Simulation summary

| compound | system | functional | remark | result |
|---|---|---|---|---|
| unsupported (100) thin film of β-phase (C2/m) Ga$_2$O$_3$ with a thickness of 6 cation layers | indexed on a 12.2 × 3.0 × 5.8 Å cell, 2×1 cell, bare, doped with 2 Zn for Ga and 1 O vacancy per 35 Å² cell, dopants in the outermost cation layer | LDA on r²SCAN+rVV10 geometries | not checked against measurements | solution energy (taking up wurtzite ZnO and giving off β-Ga2O3) 0.386 eV per Zn; vacuum-level offset of the doped film minus that of the undoped film (dopant-side face relative to the opposite face) -0.27 eV |
| a free-standing (001) film of 6 cation layers cut from monoclinic (P21/c) Hf0.5Zr0.5O2 | Hf and Zr in alternate planes, 2×1 cell, bare, doped with 1 Zn for Hf and 1 O vacancy per 53 Å² cell, dopants in the middle layers | PBEsol on r²SCAN+rVV10 geometries | not checked against measurements | solution energy, taking up wurtzite ZnO and giving off monoclinic HfO$_2$ 1.487 eV per Zn |
| unsupported (001) nanosheet comprising 6 cationic layers of orthorhombic Pca21-ZrO$_2$ | polar axis c, 1×2 cell, with 2 × (OH⁻ added on the positive face and H⁺ added on the negative face), doped with 1 Zn for Zr and 1 O vacancy per 53 Å² cell, dopants in the outermost cation layer at the polarization's negative face | one-shot HSE06 on r²SCAN+rVV10 orbitals and geometries | not checked against measurements | solution energy, taking up wurtzite ZnO and giving off monoclinic ZrO$_2$ -0.129 eV per Zn |